Computed values

With PBEsol, we obtain for the (11-20) surface of In2Al3Sb5 (R3m) (4.5 Å film) an E_vac − E_CBM of 3.76 eV.
With r²SCAN+D4, we obtain for an ultrathin sheet of Ga₃InSe₄ (#11) (2 layers) an E_vac − E_CBM of 4.04 eV.
With PBE, we obtain for HfSiC₂(112̄0) (#160) (8.3 Å film) an E_vac − E_CBM of 3.01 eV.
With PBEsol, we obtain for Bi₂YLi₃(101̄0) (#164) (8.1 Å film) an E_vac − E_CBM of 3.38 eV.
Calculations on the (010) surface of CdZnO2 (Pmc21) (18.2 Å film) with PBE yield an E_vac − E_CBM of 5.15 eV.
With r2SCAN, we obtain for vacancy-ordered double perovskite MoCs₂Cl₆(111) (12.2 Å film) an E_vac − E_CBM of 5.11 eV.
With RPBE+D3, we obtain for the (10-10) surface of wurtzite InP (P63mc) (3.6 Å film) an E_vac − E_CBM of 3.24 eV. As measured, InP (zinc blende, F-43m) has an electron affinity of 4.38 eV (300 K).
With PBE, we obtain for SnGeO₄(010) (#14) (5.0 Å film) an E_vac − E_CBM of 6.33 eV.
Calculations on Al₂InN₃(112̄0) (#156) (6.5 Å film) with LDA yield an E_vac − E_CBM of 4.31 eV.
With revPBE, we obtain for AlN(112̄0) (9.4 Å film) an E_vac − E_CBM of 2.62 eV. In experiments on AlN (wurtzite, P63mc), the electron affinity is 1.9 eV (298 K).
Calculations on a sheet of SnPt3S2Se6 (P2/m) (2 layers) with rev-vdW-DF2 yield an E_vac − E_CBM of 4.81 eV.
With r²SCAN+D3(BJ), we obtain for the (11-20) surface of ScAlO3 (R3c) (5.1 Å film) an E_vac − E_CBM of 2.55 eV.
Calculations on GaP(110) (11.7 Å film) with PBEsol+SOC yield an E_vac − E_CBM of 4.23 eV. Experimentally, the (110) surface of GaP (F-43m) has an electron affinity of 3.45 eV (single crystal, (110) face, cleaved surface, approximate preliminary value, photoemission).
Calculations on the (11-20) surface of Ca3S2Se (P-6m2) (8.0 Å film) with HSE06@PBE yield an E_vac − E_CBM of 2.08 eV.
With r2SCAN, we obtain for Sn₃Ge(112̄0) (#156) (4.5 Å film, hydrogen-capped) an E_vac − E_CBM of 2.93 eV.
With HSE06@PBE, we obtain for an ultrathin sheet of 1T-HfS₂ (5 layers) an E_vac − E_CBM of 4.86 eV.